Simulation summary

the gas-phase oxidative addition Ir(hfac)(CO)2 + SiH2Cl2 → Ir(SiH2Cl)(hfac)Cl(CO)2, hfac: hexafluoroacetylacetonate | ωB97M-V//ωB97X-D3(BJ) (remark: this method missed its lab check on transition metals' reaction enthalpies) | enthalpy change of the reaction at 298 K: -6.6 kJ mol⁻¹ | Gibbs free energy change for the reaction at 100 °C and 1 bar: 58.6 kJ mol⁻¹ | Gibbs free energy change for the reaction at 200 °C and 1 bar: 76.9 kJ mol⁻¹ | Gibbs free energy change for the reaction at 300 °C and 1 bar: 95.0 kJ mol⁻¹ | Gibbs free energy change for the reaction at 400 °C and 1 bar: 113.0 kJ mol⁻¹
gas-phase protolysis Rh(EtCp)(CO)2 + CH3SH → Rh(CH3S)(CO)2 + EtCpH, EtCpH: 1-ethylcyclopentadiene | ωB97M-V//ωB97X-D3(BJ) (remark: this method missed its lab check on transition metals' reaction enthalpies) | enthalpy change of the reaction at 298 K: 104.9 kJ mol⁻¹ | Gibbs free energy change for the reaction at 100 °C and 1 bar: 101.1 kJ mol⁻¹ | Gibbs free energy change for the reaction at 200 °C and 1 bar: 99.9 kJ mol⁻¹ | Gibbs free energy change for the reaction at 300 °C and 1 bar: 98.7 kJ mol⁻¹ | Gibbs free energy change for the reaction at 400 °C and 1 bar: 97.6 kJ mol⁻¹
vapor-phase oxidative addition (OA) step IrH(PF3)3 + NH3 → IrH2(NH2)(PF3)3 | r2SCAN-D4//ωB97X-D3(BJ) (remark: the same calculation in ωB97M-V missed its lab check on transition metals' reaction enthalpies; a species has a lower, rearranged form; strong spin-orbit coupling is left out; the path may end in a higher isomer of the product; a species is a high-lying triplet, not what would really form) | enthalpy change of the reaction at 298 K: 196.0 kJ mol⁻¹
gas-phase abstraction Ni(tmeda)Cl2 + OH → Ni(CH3N(CH2)CH2CH2N(CH3)CH3)Cl2 + H2O, tmeda: tetramethylethylenediamine | r2SCAN-D4//ωB97X-D3(BJ) (remark: the same calculation in ωB97M-V missed its lab check on transition metals' reaction enthalpies; spin-contaminated) | enthalpy change of the reaction at 298 K: -170.6 kJ mol⁻¹
gas-phase protolysis Pt(MeCp)(CH3)I2 + HI → Pt(MeCp)I3 + CH4 | PW6B95-D3(BJ)//ωB97X-D3(BJ) (remark: the same calculation in ωB97M-V missed its lab check on transition metals' reaction enthalpies) | enthalpy change of the reaction at 298 K: -93.9 kJ mol⁻¹
gas-phase ligand exchange MgCp2 + Al(CH3)3 → Mg(CH3)Cp + Al(CH3)2Cp | r2SCAN-D4//ωB97X-D3(BJ) (remark: not checked against measurements) | enthalpy change of the reaction at 298 K: 82.4 kJ mol⁻¹
insertion reaction Nb(CH3)3Cl2 + SiF2 → Nb(SiClF2)(CH3)3Cl in the gas phase | PBE0-D3(BJ)//ωB97X-D3(BJ) (remark: the same calculation in ωB97M-V missed its lab check on transition metals' reaction enthalpies) | enthalpy change of the reaction at 298 K: -108.8 kJ mol⁻¹
gas-phase ligand-exchange reaction HfH3Cl + BH3 → HfH4 + BH2Cl | CCSD(T)//ωB97X-D3(BJ) (remark: not checked against measurements) | enthalpy change of the reaction at 298 K: 130.8 kJ mol⁻¹